DFT results

At the HSE06 on r2SCAN+rVV10 geometries level, a freestanding anatase (I41/amd) TiO2 (112) slab with 3 cation layers (zero adsorbate coverage) (remark: not checked against measurements; the k-mesh can miss a band edge) shows an electron affinity (from the bulk band edge, mean of both faces) of 5.27 eV. At the scalar-relativistic r2SCAN level, an isolated pair of neutral Xe and Os atoms (lowest electronic state found) shows a highest occupied orbital energy (1.5 Å apart) of -4.80 eV, a highest occupied orbital energy (1.6 Å apart) of -4.29 eV, a highest occupied orbital energy (1.8 Å apart) of -4.20 eV, a highest occupied orbital energy (2 Å apart) of -4.14 eV, a highest occupied orbital energy (2.2 Å apart) of -4.63 eV and a highest occupied orbital energy (2.4 Å apart) of -4.47 eV.